At the r2SCAN level, Sc6Ti7Ni16 (space group Fm-3m) shows a colour CIELAB (L*) of 79, a colour CIELAB (a*) of 2, a colour CIELAB (b*) of 4 and a colour CIELAB (C*) of 5.